First-principles data

RbYCr2O6 (P4/mmm), spins alternating (001) planes | HSE06 | largest local magnetic moment (spin contribution): 1.699 Bohr magnetons